Computed values

Q: What does r2SCAN+rVV10 give for SnSb2Te [R3m]?
A: The formation enthalpy is -0.12 eV atom⁻¹.

Task: estimate the r2SCAN+rVV10 result for ordered Ge0.5Si0.5S2 [P-4m2].
Answer: formation enthalpy -0.53 eV atom⁻¹

Q: What does r²SCAN give for Mg7Be5Si6O24 [P1]?
A: The formation enthalpy is -3.02 eV atom⁻¹.

Q: What does r2SCAN+rVV10 give for CsKAl2O4 [Pbca]?
A: The formation enthalpy is -2.83 eV atom⁻¹.

Task: estimate the r²SCAN result for cubic ReO3 [Pm-3m].
Answer: formation enthalpy -1.77 eV atom⁻¹
As measured, it has a formation enthalpy of -605 kJ/mol.

Task: estimate the r²SCAN result for CaHfZrN3 [P3m1].
Answer: formation enthalpy -1.85 eV atom⁻¹

Q: What does r2SCAN+U give for ErNiO3 [P2_1/c]?
A: The formation enthalpy is -2.56 eV atom⁻¹.

Task: estimate the r2SCANh result for Mg2Zn2Si3As6S [P1].
Answer: formation enthalpy -0.51 eV atom⁻¹

Q: What does r2SCAN+rVV10 give for PbPoSe3 [R3m]?
A: The formation enthalpy is -0.30 eV atom⁻¹.

Task: estimate the r2SCAN+rVV10 result for SiC9 [Pnnm].
Answer: formation enthalpy 0.08 eV atom⁻¹

Q: What does r²SCAN give for LiCa3Al6O12 [R3m]?
A: The formation enthalpy is -3.12 eV atom⁻¹.

Q: What does r2SCAN+rVV10 give for GaGeAsTe [R3m]?
A: The formation enthalpy is -0.19 eV atom⁻¹.